{"formula": "low-cristobalite SiO2(101) carrying 4.9 single (Q³) SiOH groups per 100 Å²", "case": "reaction Al-O-H* + LaCp3 → Al-O-La(C5H5)2* + CpH (next cycle's ligand exchange; following O-H* + AlMe3 → O-AlMe2* + CH4 and then O-AlMe2* + H2O → O-AlMe(OH)* + CH4 and then O-AlMe(OH)* + H2O → O-Al(OH)2* + CH4; the grafted Al is bonded to one O and one OH of the surface), 1.63 nm² surface cell", "xc": "HSE06-D3(BJ)//r2SCAN+rVV10", "remark": "not checked against measurements; the reference surface relaxed to a lower form; the starting fragment isn't quite the equation's", "adsorption energy E_ads of the reactant (negative = exothermic) [eV]": -1.59, "net energy change from isolated reactants to isolated products [eV]": -0.93, "reaction energy ΔEr before product desorption, referenced to the separated reactants [eV]": -1.79, "energy change on desorption of the product molecule (adsorbed → gas) [eV]": 0.86}